DFT results

## Ti2Co3Al3 (space group P4mm), Pb substituting for Al (12-fold site), 1 in 12
LDA results
remark: doubtful: it includes the strain energy of another functional's geometry
ΔE_sub: 1.67 eV

## Cd2SnO4 (space group Pbam), Se substituting for Cd, 1 in 8
PBEsol results
ΔE_sub: 3.26 eV

## monoclinic Y3Ag3Al8 (space group C2/m), silicon-on-aluminum substitution (Si(Al)) (5-fold site), 1 out of 16
PET-OMat-S (machine-learned potential) results
ΔE_sub: 0.02 eV

## tetragonal Mg2La3Ag (space group P4/mmm), gold-on-silver substitution (Au(Ag)), 1 out of 4
HSE06 results
ΔE_sub: -1.06 eV

## monoclinic YRu2CP (space group C2/c), strontium-on-yttrium substitution (Sr(Y)), 1 out of 6
SevenNet-0 (machine-learned potential) results
ΔE_sub: 1.36 eV

## orthorhombic ZnSiN2 (space group Pna21), Ge substituting for N (site 2 of 2), 1 in 16
PBEsol results
ΔE_sub: 6.28 eV

## hexagonal TiRh3 (space group P63/mmc), gold-on-rhodium substitution (Au(Rh)), 1 out of 18
PBEsol results
ΔE_sub: 0.34 eV

## tetragonal MgAg2GeS4 (space group I-4), lead-on-germanium substitution (Pb(Ge)), 1 out of 5
PBEsol results
ΔE_sub: 1.10 eV

## Cd4Zn3S4Se3 (space group R3m), P substituting for S (site 3 of 4), 1 in 12
MACE-MPA-0+D3(BJ) (machine-learned potential) results
ΔE_sub: 1.72 eV

## NaCl-type GaTe, platinum-on-gallium substitution (Pt(Ga)), 1 out of 27
MACE-MPA-0 (machine-learned potential) results
ΔE_sub: -0.10 eV

## rhombohedral ordered Sc0.5Al0.5N (space group R3m), carbon-on-nitrogen substitution (C(N)) (next to 4 Sc), 1 out of 16
PBEsol results
ΔE_sub: 4.90 eV

## hexagonal Zr3NbC2N2 (space group P-6m2), tungsten-on-niobium substitution (W(Nb)), 1 out of 4
MS0 results
remark: doubtful: it includes the strain energy of another functional's geometry
ΔE_sub: 1.24 eV

## γ-Ti3O5, bismuth-on-titanium substitution (Bi(Ti)) (site 1 of 2), 1 out of 12
BEEF-vdW results
remark: doubtful: it includes the strain energy of another functional's geometry
ΔE_sub: 5.26 eV

## tetragonal Ta3B2 (space group P4/mbm), zirconium-on-tantalum substitution (Zr(Ta)) (12-fold site), 1 out of 24
r2SCAN+SOC results
ΔE_sub: 1.12 eV

## rock-salt InN (space group Fm-3m), chlorine-on-nitrogen substitution (Cl(N)), 1 out of 16
PET-MAD-S 1.6 (machine-learned potential) results
ΔE_sub: 0.56 eV

## LaCo4B (space group P6/mmm), Zr substituting for La (18-fold site), 1 in 6
r²SCAN results
remark: doubtful
ΔE_sub: -1.18 eV

## 2H-BaNiO3 (space group P63/mmc), Rh substituting for Ni, 1 in 6
r2SCAN+rVV10 results
ΔE_sub: 0.88 eV

## trigonal Sn5Ge7 (space group P3m1), bismuth-on-germanium substitution (Bi(Ge)) (site 1 of 7), 1 out of 21
r²SCAN results
ΔE_sub: 0.48 eV

## A15 V3Au (space group Pm-3n), Lu substituting for Au, 1 in 8
r²SCAN results
ΔE_sub: 2.23 eV

## Heusler HfNi2Al (space group Fm-3m), Zr substituting for Hf, 1 in 8
r²SCAN results
ΔE_sub: 0.10 eV

## monoclinic Ga5AlNP5 (space group Pm), zinc-on-gallium substitution (Zn(Ga)) (site 4 of 5), 1 out of 10
PBEsol results
ΔE_sub: 0.96 eV

## V2GaC MAX phase, bismuth-on-gallium substitution (Bi(Ga)), 1 out of 8
optB86b-vdW results
remark: doubtful: it includes the strain energy of another functional's geometry
ΔE_sub: 1.90 eV

## cubic ScRuNiZn (space group F-43m), lanthanum-on-scandium substitution (La(Sc)), 1 out of 8
PET-MAD-S 1.6 (machine-learned potential) results
ΔE_sub: 1.56 eV

## orthorhombic Al3BP3As (space group Pmm2), antimony-on-arsenic substitution (Sb(As)), 1 out of 4
PBEsol results
ΔE_sub: 1.26 eV